According to HISS, neutral Ru on the Ge site (8-fold site) in trigonal Ru₃PtNi₃Ge₄ in P3m1 (supercell of 33 atoms) has a density of electronic states g(E) within roughly 0.4 eV on either side of the Fermi level of 0.483 states/eV per atom.
According to r2SCAN, the (11-20) surface of BaZn2Sb2 in P-3m1 (6.8 Å film) has a surface energy γ of 0.43 J/m2.
According to WC, tetragonal CaFeCoC₂ in I4̄m2 has a density of electronic states g(E) within roughly 0.4 eV on either side of the Fermi level of 0.417 states/eV per atom.
According to HSE06, Ta-site Zr (site 1 of 2) in 6R-tantalum(IV) selenide (1/8 substitution) (remark: doubtful: the cells may differ in a second way, such as a distortion that only some of them made, so their differences needn't come from the stated change) has a density of electronic states g(E) within roughly 0.4 eV on either side of the Fermi level of 0.364 states/eV per atom.
At the LDA level, S-site I (site 1 of 3) in orthorhombic CZSiS (doped with 6.25% iodine) (remark: doubtful: the k-mesh, or the interpolation on it, may be too coarse) shows a net spin magnetisation per cell of 0.926 μ_B and a largest atomic spin magnetic moment of 0.423 μ_B.
According to rev-vdW-DF2, neutral B on the C site (site 1 of 3) in orthorhombic BeB₂C₂ in Pmmn (40-atom supercell, referenced to the pure elements) (remark: doubtful: it includes the strain energy of another functional's geometry) has a formation energy of 2.39 eV.
According to LAK, neutral Ta on the W site (next to 4 Ta, 1 V and 9 W) in tetragonal TaVW₄ in P4/mmm (24-atom supercell, referenced to the pure elements) (remark: doubtful: it includes the strain energy of another functional's geometry) has a formation energy of 0.42 eV.
At the PBEsol level, the rhombohedral Mn₂ZnC(112̄0) surface in R3̄m (t_film = 8.4 Å) shows a density of electronic states g(E) within roughly 0.2 eV on either side of the Fermi level of 0.555 states/eV per atom, a spin polarization near the Fermi level of -18.53 % and a largest atomic spin magnetic moment of 2.434 μ_B.
According to HISS, the cubic TaMn₂Si(110) surface in Fm3̄m (t_film = 4.1 Å) has a density of electronic states g(E) within roughly 0.2 eV on either side of the Fermi level of 0.305 states/eV per atom, a spin polarization near the Fermi level of -19.44 % and a largest atomic spin magnetic moment of 3.520 μ_B.
At the HISS+SOC level, monoclinic TaMoRuCo₂Rh₃ in Pm shows a density of electronic states g(E) within roughly 0.4 eV on either side of the Fermi level of 0.396 states/eV per atom.
According to optB88-vdW, As substituting for S (site 6 of 6) in NbSnS3Se in P3m1 (1 in 18) (remark: doubtful: it includes the strain energy of another functional's geometry) has an energy of substitution of 1.55 eV.
According to r2SCAN, the beta-silver gallate(100) surface (t_film = 8.2 Å) has a surface energy γ of 0.97 J/m2.